compound	symmetry	case	functional	result
ordered Mg$_{0.25}$Zn$_{0.75}$Te	-	(11$\bar{2}$0) surface slab, ~11 Å thick, outermost Te replaced by S	HSE06	ionization energy 5.89 eV
TiIr3	P63/mmc	(10-11) surface, 9.6 Å film	HISS	calculated band gap E$_{g}$ 0.00 eV